TASK predicts that H-decorated In vacancy near the interface of amorphous Al2O3 on amorphous In3GaZn2O8 (2.3 Å into the a-In3GaZn2O8 from interface 1) (remark: one site in one model; one charge is only metastable; the glass itself may hold the carrier; the passivant doesn't stay bonded at the defect; the defect moves or rebonds away from this site; the same calculation in HSE06 missed its lab check) has a trap energy E_T − E_V for the +2/+1 transition, with respect to the a-In3GaZn2O8 valence band of -0.64 eV.
r²SCAN gives near-interface oxygen vacancy in a-HfO2/a-In3GaZn2O8 (2.9 Å into the a-In3GaZn2O8 from interface 1) (remark: one site in one model; one charge is only metastable; the glass itself may hold the carrier; includes a wider rearrangement of the stack; a lower structure may be missing; the same calculation in HSE06 missed its lab check) a trap energy E_T − E_V for the +2/0 transition, with respect to the a-In3GaZn2O8 valence band of 1.75 eV.